Calculated properties

HSE06 on r2SCAN geometries gives an O atom (bonded to 2 In, 1 Ga and 1 Zn; 2.80 Å from the defect) at an O vacancy holding one H (charge +1; as H on metal; the missing O was bonded to 2 In and 2 Ga; nearest metals Ga at 1.8 Å, Ga at 2.0 Å, In at 2.3 Å, In at 2.4 Å and Ga at 3.4 Å) in amorphous In-Ga-Zn-O (In:Ga:Zn = 4:1:1) (remark: such values missed their lab check; a learned potential made the glass) a ¹⁷O quadrupole coupling constant (C_Q) of -1.89 MHz. HSE06 on r2SCAN geometries predicts that an O atom (bonded to 2 In, 1 Ga and 1 Zn at 1.85 to 2.25 Å) in amorphous In-Ga-Zn-O (In:Ga:Zn = 4:2:3) (quenched structure 5, no defects) (remark: such values missed their lab check; a learned potential made the glass) has a ¹⁷O quadrupole coupling constant (C_Q) of -2.12 MHz. HSE06 on r2SCAN geometries gives an O atom (bonded to 1 In and 2 Ga at 1.86 to 2.12 Å) in amorphous InGaZnO4 (cooled at 3 K/ps) (defect-free, quenched sample 3) (remark: such values missed their lab check; a learned potential made the glass) a ¹⁷O quadrupole coupling constant (C_Q) of 5.16 MHz. HSE06 on r2SCAN geometries predicts that an O atom (bonded to 3 In; 3.96 Å from the defect) at interstitial H (charge -1; as a hydroxyl; nearest metals In at 2.6 Å, In at 2.7 Å, In at 3.0 Å, In at 3.1 Å and In at 3.2 Å) in In2O3 in the amorphous state (remark: such values missed their lab check; a learned potential made the glass; it may ionize in a larger cell; metals trap two of the electrons, and in HSE06 such forms are almost never as stable as charge +1; includes a lasting rearrangement of the glass) has a ¹⁷O quadrupole coupling constant (C_Q) of 5.79 MHz.